{"formula": "tetragonal In1 Mn1 Pd6", "sg": "#123", "xc": "PBEsol+SOC", "density of states within about 0.2 eV of the Fermi energy [states/eV per atom]": 0.861, "largest local spin magnetic moment μ_spin [Bohr magnetons]": 3.719, "maximum absolute local orbital moment [Bohr magnetons]": 0.013}